Simulation summary

Ta at the coincidence interface of Cu(111) with Ta-terminated trigonal Ta2N(0001), solute replacing the most compressed Cu atom, one per 0.72 nm², 13:9 surface-cell coincidence, 13.9° rotation, strain on Ta₂N -1.2% and -1.2%
functional: r2SCAN
remark: not checked against measurements; an idealized interface, with no sites tried inside the Ta2N; the solute relaxes over 1 Å off that site
segregation energy from substitutional solution in bulk copper (negative when the solute is bound): -0.27 eV

grain-boundary Pd in fcc Cu (Σ9 asymmetric tilt, planes (111)/(1̄1̄5), axis [11̄0]), solute swapped for a Cu atom 1.0 Å from the plane of the boundary, one per 1.00 nm² of boundary area
functional: r2SCAN
remark: this method missed its lab check
segregation energy from substitutional solution in bulk copper (negative when the solute is bound): -0.17 eV

F at the coincidence boundary between Cu (001) and TiN (001), one solute per 0.83 nm² of interface, lattice-matched at 13:9 surface cells with a 33.7° twist, mismatch strain of 1.5% and 1.5% taken up by TiN
functional: PBEsol
remark: not checked against measurements; an idealized interface, with no sites tried inside the TiN
minimum segregation energy over all sites, relative to a substitutional site in bulk Cu (negative if bound): -2.06 eV

V at the coincidence interface of Cu(111) with Si-terminated 3C-SiC(111), substituting on the most compressed Cu site, one solute atom per 0.72 nm², matched at 13:9 surface cells, rotated by 13.9°, SiC strained by -1.4% and -1.4%
functional: r2SCAN
remark: not checked against measurements; an idealized interface, with no sites tried inside the SiC
segregation energy from substitutional solution in bulk copper (negative when the solute is bound): -0.05 eV